ZrSi2O6 (C2/c), compare: mixture by GGA-PBEsol -> Eg (PBEsol) 5.03 eV
Ag6ZnAl (P-6m2), compare: mixture by GGA-PBEsol -> Eg (PBEsol) 0.00 eV